At the DFT-PBE level, Ga2AlSb3 [Imm2] (at 6 GPa) shows a theoretical smallest direct gap of 0.880 eV.
According to HSEsol, BaAgAs [P63/mmc] has a theoretical smallest direct gap of 0.524 eV.